atomic Mn on a single SnS2 sheet (1T polytype, isolated adatom) / r2SCAN+rVV10 (remark: may depend on the cell and k-mesh) / minimum adatom–S distance at the TS of the lowest-barrier hop: 2.32 Å / transition-state height above the clean surface's topmost atom, for the lowest-barrier hop: 1.04 Å / Bader partial charge at the lowest-barrier hop's transition state: 1.18 e / magnitude of the adatom's Hirshfeld magnetic moment (spin only) at the easiest hop's transition state: 4.51 μ_B